According to PBE0-D3(BJ), gaseous [WF5]2 (remark: a ground state's spin is unsure) has an electric dipole moment of 0.00 D, a highest occupied molecular orbital (HOMO) energy of -7.57 eV, a calculated ε$_{LUMO}$ − ε$_{HOMO}$ of 3.22 eV, a ZPVE of 63.2 kJ mol⁻¹, a S°(298 K) of 532 J/(mol K) and a harmonic wavenumber of the strongest infrared band of 705 1/cm.
According to PBE0-D3(BJ), gaseous Ti(NMe2)3(StBu) has an electric dipole moment of 2.36 D, a highest occupied molecular orbital (HOMO) energy of -5.93 eV, a calculated ε$_{LUMO}$ − ε$_{HOMO}$ of 5.03 eV, a ZPVE of 969.2 kJ mol⁻¹, a S°(298 K) of 655 J/(mol K) and a harmonic wavenumber of the strongest infrared band of 2976 1/cm.
According to rev-vdW-DF2, gaseous AlC12H27S3, the monomer of Al2(StBu)6 (from the crystal with space group P-1, 1 formula unit per primitive cell, an ordered model of a disordered crystal) has an electric dipole moment of 0.02 D.
At the scalar-relativistic r2SCAN level, a neutral Rb atom interacting with a neutral Ir atom in vacuum (positive sign corresponds to δ+ on Ir, lowest electronic state obtained) shows an electric dipole moment at an internuclear distance of 1.4 Å of 0.08 D, an electric dipole moment at an internuclear distance of 1.5 Å of -0.45 D, an electric dipole moment at an internuclear distance of 1.6 Å of -1.07 D, an electric dipole moment at an internuclear distance of 1.8 Å of -2.45 D, an electric dipole moment at an internuclear distance of 2 Å of -5.79 D and an electric dipole moment at an internuclear distance of 2.2 Å of -6.53 D.
According to scalar-relativistic r2SCAN, a neutral Ga atom interacting with a neutral Ir atom in vacuum (positive sign corresponds to δ+ on Ir, lowest electronic state obtained) has an electric dipole moment at an internuclear distance of 1.4 Å of -0.05 D, an electric dipole moment at an internuclear distance of 1.5 Å of -0.09 D, an electric dipole moment at an internuclear distance of 1.6 Å of -0.35 D, an electric dipole moment at an internuclear distance of 1.8 Å of -0.20 D, an electric dipole moment at an internuclear distance of 2 Å of 0.09 D and an electric dipole moment at an internuclear distance of 2.2 Å of 0.46 D.
At the PBE0-D3(BJ) level, gaseous AlEt shows an electric dipole moment of 0.82 D, a highest occupied molecular orbital (HOMO) energy of -5.45 eV, a calculated ε$_{LUMO}$ − ε$_{HOMO}$ of 3.98 eV, a ZPVE of 164.8 kJ mol⁻¹, a S°(298 K) of 289 J/(mol K) and a harmonic wavenumber of the strongest infrared band of 3087 1/cm.
At the ωB97M-V without VV10//ωB97X-D3(BJ) level, gaseous AlF2 (name: aluminium difluoride) shows an electric dipole moment of 2.02 D.
According to ωB97M-V without VV10//ωB97X-D3(BJ), gaseous Nb(NMe2)4 (name: tetrakis(dimethylamido)niobium) has an electric dipole moment of 0.00 D.
According to PBE0-D3(BJ), gaseous Si(NCO)(OMe)3 has an electric dipole moment of 0.87 D, a highest occupied molecular orbital (HOMO) energy of -8.44 eV, a calculated ε$_{LUMO}$ − ε$_{HOMO}$ of 8.16 eV, a ZPVE of 376.3 kJ mol⁻¹, a S°(298 K) of 498 J/(mol K) and a harmonic wavenumber of the strongest infrared band of 2415 1/cm.
At the ωB97M-V without VV10//ωB97X-D3(BJ) level, gaseous AlHMe (name: hydrido(methyl)aluminium) shows an electric dipole moment of 0.66 D.
At the ωB97M-V without VV10//ωB97X-D3(BJ) level, gaseous Si2H4 (name: disilene) shows an electric dipole moment of 0.00 D and an orientationally averaged static electronic polarizability of 11.1 Å³.
According to scalar-relativistic r2SCAN, a neutral Ca atom interacting with a neutral I atom in vacuum (positive sign corresponds to δ+ on I, lowest electronic state obtained) has an electric dipole moment at an internuclear distance of 2 Å of -2.66 D, an electric dipole moment at an internuclear distance of 2.2 Å of -2.46 D and an electric dipole moment at an internuclear distance of 2.4 Å of -2.75 D.
According to ωB97M-V without VV10//ωB97X-D3(BJ), gaseous CH3F (name: fluoromethane) has an electric dipole moment of 1.84 D and an orientationally averaged static electronic polarizability of 2.54 Å³.
At the scalar-relativistic r2SCAN level, a neutral K atom interacting with a neutral Zn atom in vacuum (positive sign corresponds to δ+ on Zn, lowest electronic state obtained) shows an electric dipole moment at an internuclear distance of 0.5 Å of -0.04 D, an electric dipole moment at an internuclear distance of 0.6 Å of -1.47 D, an electric dipole moment at an internuclear distance of 0.7 Å of -3.02 D, an electric dipole moment at an internuclear distance of 0.8 Å of -3.83 D, an electric dipole moment at an internuclear distance of 0.9 Å of -4.55 D and an electric dipole moment at an internuclear distance of 1 Å of -5.22 D.
According to rev-vdW-DF2, gaseous Ti(C18H24N2)(NMe2)2 (C18H24N2 has SMILES CC1(C)CC(C)(C)CC(c2ccc[n-]2)(c2ccc[n-]2)C1) (from the crystal with space group P21/c, 4 formula units per primitive cell) has an electric dipole moment of 4.28 D, a mean Ti-N bond length of 2.022 angstrom and a mean Ti-C bond length of 2.391 angstrom.
According to ωB97M-V without VV10//ωB97X-D3(BJ), gaseous NiOF (name: fluorooxonickel) has an electric dipole moment of 0.77 D.